At the r²SCAN+SOC level, Pd substituting for Si in orthorhombic PtSi (space group Pnma) (1 in 16) (remark: doubtful: it includes the strain energy of another functional's geometry) shows a substitution energy E_sub of 0.0 eV. According to DFT-r2SCAN, I substituting for Se (next to 1 Hg and 3 Mg) in MgHgSe2 (space group Pmn21) (1 in 16) has a substitution energy E_sub of 0.9 eV. According to DFT-PBEsol, Ti substituting for Sc (next to 10 Al and 3 Cu) in Sc2PdCuAl4 (space group Amm2) (1 in 8) has a substitution energy E_sub of 0.9 eV. According to DFT (LDA), Fe substituting for Nb in TaNbMo2S8 (space group Pmm2) (1 in 4) (remark: doubtful: it includes the strain energy of another functional's geometry) has a substitution energy E_sub of 1.1 eV. At the mBEEF level, the Ag_Mg defect (next to 6 Mg and 8 Y) in Mg3Y4Ga (space group P4/mmm) (substitution level 1/12) (remark: doubtful: it includes the strain energy of another functional's geometry) shows a substitution energy E_sub of -0.4 eV. At the SCAN+rVV10 level, Pb substituting for In in InGa2AlAs4 (space group P-42m) (1 in 4) (remark: doubtful: it includes the strain energy of another functional's geometry) shows a substitution energy E_sub of 1.7 eV. According to r²SCAN+D3(BJ), the Y_Sr defect in Sr2SnO4 (space group P42/ncm) (substitution level 1/8) has a substitution energy E_sub of 0.4 eV. According to r²SCAN+D3(BJ), the Ce_Re defect in ReSTe (space group I-4m2) (substitution level 1/8) has a substitution energy E_sub of -1.6 eV.